Task: estimate the BEEF-vdW result for Pd₄Cu₅(110) surface (space group I4/mmm, #139) (thickness t = 22.6 Å).
Answer: work function 4.97 eV

Task: estimate the DFT (r2SCAN) result for Zr₆CN (space group P3̄1c, #163).
Answer: lattice constant a 5.716 Å and lattice constant c 10.59 Å

Task: estimate the DFT (r2SCAN) result for MgCdZnS₃ (space group Cm, #8).
Answer: lattice constant a 13.23 Å, lattice constant b 3.973 Å, lattice constant c 5.657 Å and β of the conventional cell 115.3 °

Q: What does hybrid DFT (HSE06) give for Hg₃Se₂Te(010) surface (space group Cc, #9) (thickness t = 6.7 Å)?
A: The ionization potential is 5.60 eV.

Task: estimate the DFT (PBEsol) result for the (110) surface of MgHfPtZn (space group F-43m) (6.8 Å film).
Answer: density of states within about 0.2 eV of the Fermi level 0.720 states/eV per atom

Task: estimate the r2SCAN+SOC result for As substituting for P (AsP) in Ta₄CoP (space group I422, #97) (1 in every 4 substituted).
Answer: substitution energy 1.17 eV

Q: What does DFT (r2SCAN) give for CsK₂HSe₂O₈ (space group Cm, #8) (remark: doubtful: the cell and its end members may not have kept one structure)?
A: The energy of mixing from Cs3HSe2O8 and K3HSe2O8 in the C2/m structure is 10.17 meV/atom.

Q: What does r2SCAN+SOC give for Bi substituting for Zr (site 3 of 3) in Hf3Zr5N8 (space group R-3m) (1 in 10)?
A: The density of states within about 0.4 eV of the Fermi level is 0.324 states/eV per atom.